Calculated properties

| Formula | Symmetry | Functional | Volume per atom [A^3/atom] |
|---|---|---|---|
| TiVO4 | Pmma | MACE-MPA-0 (machine-learned potential) | 11.8 |
| InAl4PSb4 | I-4 | DFT (PBEsol) | 28.1 |